hydroxylated α-cristobalite SiO2(101) (single silanols, 4.9 OH/nm²), C atom (in a molecule with no bond to the surface; bonded to 3 H and Si; one of 3 alike) of intact adsorbed SiMe3(NH2), coverage 0.61 per nm² | r2SCAN on r2SCAN+rVV10 geometries | Bader charge of C (ground state): -0.76 e | Bader charge of C (with the core hole, counting its charge): -1.40 e | adsorbate's gain of Bader electrons with the core hole (which overstates the charge transfer): 0.04 | range of the initial-state C 1s shifts over the like atoms (highest less lowest): 0.19 eV
clean Ta(110) surface, C atom (in C14H17Ru; bonded to H and 2 C, and to 2 Ta of the surface) of reacted Ru(EtCp)2 (split into C14H17Ru (on Ta) and H (on Ta)), coverage 0.81 per nm² | r2SCAN on r2SCAN+rVV10 geometries (remark: other products may be lower) | Bader charge of C (ground state): -0.39 e | Bader charge of C (with the core hole, counting its charge): -1.32 e | adsorbate's gain of Bader electrons with the core hole (which overstates the charge transfer): 0.82
4H-SiC, aluminum substituting for carbon, 4H polytype, charge -1, on the C site with 4 Si at 1.89 Å, atom: C with 4 Si at 1.84 to 1.89 Å, 3.2 Å from the defect | r²SCAN (remark: metastable, as the same atoms form a lower defect) | Bader charge of C (ground state): -2.75 e | change in the Bader charge of C (from the perfect crystal): -0.02 e
hydroxylated (0001) surface of wurtzite ZnO with 5.6 bridging OH groups per nm², C atom (in CH3In; bonded to 3 H and In) of the adsorbed product of the step O-H* + O-InMe2* → (O)2InMe* + CH4 (earlier: InMe3 binds at O-H and loses Me as CH4), coverage 0.92 per nm² | r2SCAN on r2SCAN+rVV10 geometries (remark: the slab has an unscreened polarization field; the product may have lower forms) | Bader charge of C (ground state): -0.35 e | Bader charge of C (with the core hole, counting its charge): -1.20 e | adsorbate's gain of Bader electrons with the core hole (which overstates the charge transfer): 0.32